Computed values

gas-phase reaction [IrCl(CO)2]2 → 2 IrCl(CO)2 by ωB97M(2)//PBE0-D3(BJ) (remark: not checked against measurements) => dissociation enthalpy (T = 298 K) 247.2 kJ/mol
amorphous InGaZnO4 of low density (5.53 g/cm³), Zn atom (bonded to 4 O at 1.91 to 2.20 Å), defect-free, quenched sample 4 by HSE06 on r2SCAN geometries (remark: such values missed their lab check; a learned potential made the glass) => ⁶⁷Zn quadrupolar coupling constant C_Q -39.4 MHz
interstitial O in a stack of monoclinic HfO2(010) between Mo(110) electrodes, 1.5 Å from the electrode's outer plane at interface 1, 9.4×10¹³ per cm² by r²SCAN (remark: one site in one model) => number of electrons transferred from the defect to the electrode (Bader) -0.95, d(O–Hf), shortest bond of the O atom 2.1 Å, Q_Bader(O) -1.35 e
tetragonal-phase (P4mm) BaTiO3(001) with RuO2-terminated SrRuO3(001) top and bottom contacts shorted together, 17 cation planes thick, ending in BaO, at -1% biaxial strain, cubic perovskite SrRuO3 strained to fit the film, abrupt single-domain model, at the interface that the polarization points toward by r2SCAN+rVV10 (remark: not checked against measurements) => area-normalised count of contacts from film oxygen to electrode ruthenium 6.5 per nm², minimum distance between O in the film and Ru in the electrode 2.09 Å, average length of interfacial contacts between O atoms of the film and Ru atoms of the electrode 2.09 Å, area-normalised count of contacts from film barium to electrode oxygen 26.0 per nm², minimum distance between Ba in the film and O in the electrode 2.79 Å, average length of interfacial contacts between Ba atoms of the film and O atoms of the electrode 2.79 Å